DFT results

1. FrRb2SbTe4 (space group I-42m): r²SCAN volume 46.4 Å³ per atom
2. rhombohedral LaYAsSb (space group R3m, rhombohedral): optB88-vdW volume 29.6 Å³ per atom
3. trigonal Ga6NP4As (space group P3m1, trigonal), at 2.5 GPa: GGA-PBEsol volume 18.5 Å³ per atom
4. Pt3Cu4 (space group R3m), +3% biaxial strain in the (10-10) plane: WC density of states within about 0.2 eV of the Fermi level 0.528 states/eV per atom